Calculated properties

GLLB-SC gives InAlPAs (P3m1) (-1.2% biaxial strain in the (0001) plane) a theoretical Eg (direct) of 2.317 eV. DFT (PBEsol) gives ScInYN3 (P3m1) a polycrystalline shear modulus in the Voigt-Reuss-Hill approximation of 105.1 GPa, an E_VRH of 265.1 GPa, an elastic stiffness c11 of 353.7 GPa, an elastic stiffness c12 of 112.4 GPa and an elastic stiffness c13 of 97.62 GPa. CHGNet 0.3.0 (machine-learned potential) predicts that GaScN2 (R3m) (remark: without LO-TO splitting) has a highest-frequency Γ mode without LO–TO splitting of 554 cm-1. PET-OMAD-S (machine-learned potential) predicts that sodium bismuth sulfide (R-3m) (remark: without LO-TO splitting) has a highest-frequency Γ mode without LO–TO splitting of 257 cm-1. modified Tersoff (force field) gives hexagonal diamond silicon a total energy with respect to the diamond structure of 0.000 meV atom⁻¹. PET-OMat-S (machine-learned potential) predicts that zinc germanium nitride (R-3m) (+1.2% biaxial strain in the (0001) plane) has an energy relative to the unstrained structure of 4.168 meV atom⁻¹ and a ⟨σ∥⟩ (tension positive) of 5.522 GPa. SCAN gives NaLi3Br4 (Pm-3m) (remark: doubtful: it includes the strain energy of another functional's geometry) an E_f of -1.83 eV/atom. PET-OMAD-S (machine-learned potential) predicts that Mg8Pb3Ge (Pm-3m) has a bulk modulus B0 of 35 GPa.